We ran DD-PBE0 on HSE06 geometries on the Cu_Zn-S_O associate in zinc oxide (charge +1, spin 1, about Cs symmetry, nucleus: Zn with 4 O at 1.94 to 2.03 Å, 3.03 Å from the atom with the most spin) (remark: the isotropic part lacks core polarization) and found that its isotropic hyperfine coupling constant of ⁶⁷Zn is -3.41 MHz and its axial component (A∥ − A_iso)/2 of the ⁶⁷Zn hyperfine tensor is 0.43 MHz.